First-principles data

Calculations on NaSn(C2O4)F·H2O (space group P-1, #2) with r²SCAN+rVV10 yield a 11 component of the elastic stiffness tensor in Voigt notation of 82.9 GPa, a 12 component of the elastic stiffness tensor in Voigt notation of 6.6 GPa, a 13 component of the elastic stiffness tensor in Voigt notation of 22.6 GPa, a 22 component of the elastic stiffness tensor in Voigt notation of 24.8 GPa, a 23 component of the elastic stiffness tensor in Voigt notation of 18.9 GPa and a 33 component of the elastic stiffness tensor in Voigt notation of 54.3 GPa. With DFT-r2SCAN, we obtain for La2NiIr2 (space group Immm, #71) a Ni quadrupolar coupling constant CQ (absolute value) of 5.82 MHz and a highest zero-field quadrupole resonance frequency of the Ni nuclei of 3.01 MHz.